Computed values

## BaYZn2Ge2 (P63/mmc, hexagonal)
r2SCAN results
remark: metallic, and in good metals electrons carry most of the heat
ratio of bulk modulus to shear modulus: 1.38
longitudinal sound velocity: 4.57 km s⁻¹
S-wave velocity V_S: 2.78 km s⁻¹
average speed of sound: 3.07 km s⁻¹
θ_D: 318 K
amorphous limit of the lattice thermal conductivity: 0.68 W/m-K

## CaBiO2Cl (P21/m)
r2SCAN results
ratio of bulk modulus to shear modulus: 2.38
longitudinal sound velocity: 3.83 km s⁻¹
S-wave velocity V_S: 1.98 km s⁻¹
average speed of sound: 2.22 km s⁻¹
θ_D: 244 K
amorphous limit of the lattice thermal conductivity: 0.59 W/m-K

## PdSi3P4 (I-42m)
r2SCAN results
ratio of bulk modulus to shear modulus: 1.92
longitudinal sound velocity: 7.22 km s⁻¹
S-wave velocity V_S: 4.01 km s⁻¹
average speed of sound: 4.46 km s⁻¹
θ_D: 505 K
amorphous limit of the lattice thermal conductivity: 1.2 W/m-K

## SrAl2(PO4)2F2 (P212121, orthorhombic)
r2SCAN results
ratio of bulk modulus to shear modulus: 1.69
longitudinal sound velocity: 7.60 km s⁻¹
S-wave velocity V_S: 4.37 km s⁻¹
average speed of sound: 4.85 km s⁻¹
θ_D: 641 K
amorphous limit of the lattice thermal conductivity: 1.8 W/m-K

## Y2AlCrO6 (P21/c, monoclinic)
r2SCAN+U results
ratio of bulk modulus to shear modulus: 1.84
longitudinal sound velocity: 8.08 km s⁻¹
S-wave velocity V_S: 4.54 km s⁻¹
average speed of sound: 5.05 km s⁻¹
θ_D: 684 K
amorphous limit of the lattice thermal conductivity: 2.0 W/m-K

## LaMgPd4Sb2 (R-3m, rhombohedral)
r2SCAN results
remark: metallic, and in good metals electrons carry most of the heat
ratio of bulk modulus to shear modulus: 3.62
longitudinal sound velocity: 3.96 km s⁻¹
S-wave velocity V_S: 1.78 km s⁻¹
average speed of sound: 2.01 km s⁻¹
θ_D: 221 K
amorphous limit of the lattice thermal conductivity: 0.57 W/m-K

## La3GeSi (Pmmn, orthorhombic)
r2SCAN results
remark: metallic, and in good metals electrons carry most of the heat
ratio of bulk modulus to shear modulus: 1.66
longitudinal sound velocity: 3.84 km s⁻¹
S-wave velocity V_S: 2.22 km s⁻¹
average speed of sound: 2.46 km s⁻¹
θ_D: 240 K
amorphous limit of the lattice thermal conductivity: 0.49 W/m-K

## BaAg6Sb2 (P4/mmm, tetragonal)
r2SCAN results
remark: metallic, and in good metals electrons carry most of the heat
ratio of bulk modulus to shear modulus: 3.30
longitudinal sound velocity: 3.09 km s⁻¹
S-wave velocity V_S: 1.44 km s⁻¹
average speed of sound: 1.62 km s⁻¹
θ_D: 168 K
amorphous limit of the lattice thermal conductivity: 0.40 W/m-K

## NbNiSi (Pnma, orthorhombic)
r2SCAN results
remark: metallic, and in good metals electrons carry most of the heat
ratio of bulk modulus to shear modulus: 2.13
longitudinal sound velocity: 6.97 km s⁻¹
S-wave velocity V_S: 3.75 km s⁻¹
average speed of sound: 4.18 km s⁻¹
θ_D: 524 K
amorphous limit of the lattice thermal conductivity: 1.4 W/m-K

## NiPtS4 (C2/m)
r2SCAN+rVV10 results
remark: metallic, and in good metals electrons carry most of the heat
ratio of bulk modulus to shear modulus: 1.53
longitudinal sound velocity: 3.83 km s⁻¹
S-wave velocity V_S: 2.26 km s⁻¹
average speed of sound: 2.51 km s⁻¹
θ_D: 289 K
amorphous limit of the lattice thermal conductivity: 0.70 W/m-K

## V2Rh3Pt3 (P-6m2, hexagonal)
r2SCAN results
remark: metallic, and in good metals electrons carry most of the heat
ratio of bulk modulus to shear modulus: 2.47
longitudinal sound velocity: 5.25 km s⁻¹
S-wave velocity V_S: 2.69 km s⁻¹
average speed of sound: 3.01 km s⁻¹
θ_D: 372 K
amorphous limit of the lattice thermal conductivity: 1.0 W/m-K

## aluminum phosphate (AlPO4) (I-4, tetragonal)
r2SCAN results
ratio of bulk modulus to shear modulus: 0.90
longitudinal sound velocity: 4.91 km s⁻¹
S-wave velocity V_S: 3.28 km s⁻¹
average speed of sound: 3.58 km s⁻¹
θ_D: 429 K
amorphous limit of the lattice thermal conductivity: 1.0 W/m-K
observed: AlPO4 (α-quartz type, P3121): longitudinal speed of sound = 5.29 km/s (298 K, Hill average from single-crystal constants, ultrasonic pulse), transverse speed of sound = 3.55 km/s (298 K, Hill average from single-crystal constants, ultrasonic pulse), Debye temperature = 492.5 K (298 K, from elastic constants, ultrasonic pulse)

## CsFe2P5O16 (Pc, monoclinic)
r2SCAN+U results
ratio of bulk modulus to shear modulus: 1.48
longitudinal sound velocity: 5.52 km s⁻¹
S-wave velocity V_S: 3.29 km s⁻¹
average speed of sound: 3.65 km s⁻¹
θ_D: 448 K
amorphous limit of the lattice thermal conductivity: 1.1 W/m-K

## C2H9N4O4P (Cc, monoclinic)
r2SCAN+rVV10 results
ratio of bulk modulus to shear modulus: 2.26
longitudinal sound velocity: 4.08 km s⁻¹
S-wave velocity V_S: 2.15 km s⁻¹
average speed of sound: 2.41 km s⁻¹
θ_D: 348 K
amorphous limit of the lattice thermal conductivity: 1.1 W/m-K

## Ag2ScInO4 (P-3m1)
r2SCAN results
ratio of bulk modulus to shear modulus: 3.74
longitudinal sound velocity: 5.29 km s⁻¹
S-wave velocity V_S: 2.35 km s⁻¹
average speed of sound: 2.65 km s⁻¹
θ_D: 325 K
amorphous limit of the lattice thermal conductivity: 0.94 W/m-K

## CoIr4 (R-3m, rhombohedral)
r2SCAN results
remark: metallic, and in good metals electrons carry most of the heat
ratio of bulk modulus to shear modulus: 1.65
longitudinal sound velocity: 5.50 km s⁻¹
S-wave velocity V_S: 3.18 km s⁻¹
average speed of sound: 3.53 km s⁻¹
θ_D: 440 K
amorphous limit of the lattice thermal conductivity: 1.2 W/m-K

## Al2SnO4 (Ama2)
r2SCAN results
ratio of bulk modulus to shear modulus: 1.84
longitudinal sound velocity: 5.31 km s⁻¹
S-wave velocity V_S: 2.98 km s⁻¹
average speed of sound: 3.31 km s⁻¹
θ_D: 409 K
amorphous limit of the lattice thermal conductivity: 1.1 W/m-K

## Pd4SnSi3 (Pm)
r2SCAN results
remark: metallic, and in good metals electrons carry most of the heat
ratio of bulk modulus to shear modulus: 2.70
longitudinal sound velocity: 5.10 km s⁻¹
S-wave velocity V_S: 2.54 km s⁻¹
average speed of sound: 2.85 km s⁻¹
θ_D: 337 K
amorphous limit of the lattice thermal conductivity: 0.89 W/m-K

## TiV2Fe3 (P4/mmm, tetragonal)
r2SCAN results
remark: metallic, and in good metals electrons carry most of the heat
ratio of bulk modulus to shear modulus: 1.34
longitudinal sound velocity: 5.85 km s⁻¹
S-wave velocity V_S: 3.58 km s⁻¹
average speed of sound: 3.95 km s⁻¹
θ_D: 500 K
amorphous limit of the lattice thermal conductivity: 1.3 W/m-K

## Pd5Se (Cmmm, orthorhombic)
r2SCAN results
remark: metallic, and in good metals electrons carry most of the heat
ratio of bulk modulus to shear modulus: 6.64
longitudinal sound velocity: 4.20 km s⁻¹
S-wave velocity V_S: 1.49 km s⁻¹
average speed of sound: 1.69 km s⁻¹
θ_D: 202 K
amorphous limit of the lattice thermal conductivity: 0.65 W/m-K

## Rh4Zn3Sn (P4/mmm)
r2SCAN results
remark: metallic, and in good metals electrons carry most of the heat
ratio of bulk modulus to shear modulus: 2.24
longitudinal sound velocity: 5.38 km s⁻¹
S-wave velocity V_S: 2.85 km s⁻¹
average speed of sound: 3.18 km s⁻¹
θ_D: 393 K
amorphous limit of the lattice thermal conductivity: 1.1 W/m-K

## Zn2FeIrO6 (P21/c)
r2SCAN+U results
ratio of bulk modulus to shear modulus: 2.52
longitudinal sound velocity: 6.31 km s⁻¹
S-wave velocity V_S: 3.22 km s⁻¹
average speed of sound: 3.61 km s⁻¹
θ_D: 496 K
amorphous limit of the lattice thermal conductivity: 1.5 W/m-K

## Zr5Sn (Cmmm, orthorhombic)
r2SCAN results
remark: metallic, and in good metals electrons carry most of the heat
ratio of bulk modulus to shear modulus: 2.42
longitudinal sound velocity: 4.66 km s⁻¹
S-wave velocity V_S: 2.41 km s⁻¹
average speed of sound: 2.70 km s⁻¹
θ_D: 283 K
amorphous limit of the lattice thermal conductivity: 0.66 W/m-K

## BiSnIrO6 (P-31c)
r2SCAN results
ratio of bulk modulus to shear modulus: 2.40
longitudinal sound velocity: 4.98 km s⁻¹
S-wave velocity V_S: 2.58 km s⁻¹
average speed of sound: 2.89 km s⁻¹
θ_D: 362 K
amorphous limit of the lattice thermal conductivity: 1.0 W/m-K

## ZrTi2Te4 (C2/m, monoclinic)
r2SCAN+rVV10 results
remark: metallic, and in good metals electrons carry most of the heat
ratio of bulk modulus to shear modulus: 1.47
longitudinal sound velocity: 4.06 km s⁻¹
S-wave velocity V_S: 2.42 km s⁻¹
average speed of sound: 2.68 km s⁻¹
θ_D: 270 K
amorphous limit of the lattice thermal conductivity: 0.57 W/m-K

## NiRhPdPt (I-4m2)
r2SCAN results
remark: metallic, and in good metals electrons carry most of the heat
ratio of bulk modulus to shear modulus: 2.36
longitudinal sound velocity: 5.00 km s⁻¹
S-wave velocity V_S: 2.60 km s⁻¹
average speed of sound: 2.91 km s⁻¹
θ_D: 361 K
amorphous limit of the lattice thermal conductivity: 0.98 W/m-K

## NdCo2B2 (I4/mmm, tetragonal)
r2SCAN results
remark: metallic, and in good metals electrons carry most of the heat
ratio of bulk modulus to shear modulus: 1.52
longitudinal sound velocity: 6.16 km s⁻¹
S-wave velocity V_S: 3.64 km s⁻¹
average speed of sound: 4.03 km s⁻¹
θ_D: 516 K
amorphous limit of the lattice thermal conductivity: 1.4 W/m-K

## La5Ag2In (I4/mcm, tetragonal)
r2SCAN results
remark: metallic, and in good metals electrons carry most of the heat
ratio of bulk modulus to shear modulus: 2.97
longitudinal sound velocity: 2.98 km s⁻¹
S-wave velocity V_S: 1.44 km s⁻¹
average speed of sound: 1.61 km s⁻¹
θ_D: 152 K
amorphous limit of the lattice thermal conductivity: 0.33 W/m-K

## Ba6Pt2Au (P-31m)
r2SCAN+rVV10 results
remark: metallic, and in good metals electrons carry most of the heat
ratio of bulk modulus to shear modulus: 2.43
longitudinal sound velocity: 2.05 km s⁻¹
S-wave velocity V_S: 1.05 km s⁻¹
average speed of sound: 1.18 km s⁻¹
θ_D: 98 K
amorphous limit of the lattice thermal conductivity: 0.18 W/m-K

## C22H14N4O4 (P-1)
r2SCAN+rVV10 results
ratio of bulk modulus to shear modulus: 2.14
longitudinal sound velocity: 4.08 km s⁻¹
S-wave velocity V_S: 2.19 km s⁻¹
average speed of sound: 2.44 km s⁻¹
θ_D: 336 K
amorphous limit of the lattice thermal conductivity: 1.0 W/m-K

## ordered SnSe0.5S1.5 (Cm, monoclinic)
r2SCAN+rVV10 results
ratio of bulk modulus to shear modulus: 1.59
longitudinal sound velocity: 3.64 km s⁻¹
S-wave velocity V_S: 2.13 km s⁻¹
average speed of sound: 2.37 km s⁻¹
θ_D: 244 K
amorphous limit of the lattice thermal conductivity: 0.53 W/m-K

## MgAu4 (I4/m)
r2SCAN results
remark: metallic, and in good metals electrons carry most of the heat
ratio of bulk modulus to shear modulus: 4.20
longitudinal sound velocity: 3.35 km s⁻¹
S-wave velocity V_S: 1.42 km s⁻¹
average speed of sound: 1.61 km s⁻¹
θ_D: 185 K
amorphous limit of the lattice thermal conductivity: 0.51 W/m-K